DFT results

Compound; Case; Theory; Remark; IAO partial charge on Si in the ground state [e]
nitrided Si(001)/SiO2 stack; "Si atom (bonded to 1 F at 1.58 Å and 3 O at 1.61 Å; bonded to the added F; 5.7 Å into the amorphous SiO2 from the interface) at a Si dangling bond (backed by three O) with added F (charge 0; 5.6 Å into the amorphous SiO2 from the interface) in a stack"; HSE06; one small model of the interface; 1.89